Computed values

1. Tl2CsScF6 in I4/m, 2 GPa: DFT-PBEsol me* 0.50 m_e
2. vacancy-ordered double perovskite Rb2TeCl6 in Fm-3m, ε_biax = -3.6% in the (001) plane: AM05 me* 0.59 m_e
3. SiWO5 in I4mm: DFT-PBEsol (remark: doubtful) me* 1.09 m_e
4. VReS4, 2D sheet: DFT-PBEsol me* 0.53 m_e
5. ScInO3 in R-3c: DFT-PBEsol me* 0.33 m_e
6. Li6PAs in P-6m2: DFT-PBEsol me* 0.29 m_e
7. cubic K2SiF6, +1.6% strain along [001], no Poisson relaxation: PBE+D3 me* 0.57 m_e
8. GeSi7 in P-4m2, ε_biax = -3% in the (001) plane: DFT-PBE (remark: doubtful: the gap is so narrow that the bands may be inverted) me* 0.39 m_e
9. SnSi3CGe3 in Pmm2: DFT (r2SCAN) me* 0.25 m_e
10. CsSrBr3 in Pnma, ε_biax = +3% in the (001) plane: DFT-PBE me* 0.36 m_e
11. SnSiSe2F2 in Pmn2_1: rev-vdW-DF2 me* 3.84 m_e
12. B2TaNbO8 in I-4m2: DFT (LDA) (remark: doubtful) me* 3.38 m_e